Simulation summary

Calculations on the gas-phase dissociation SiCl2(NEt2) → SiCl(NEt2) + Cl with ωB97M-V//ωB97X-D3(BJ) (remark: not checked against measurements) yield a bond dissociation energy at 0 K of 2.59 eV.